Q: What does r2SCAN+SOC give for Sr2YFeO6 (space group #225)?
A: The calculated VBM–CBM gap is 0.7 eV.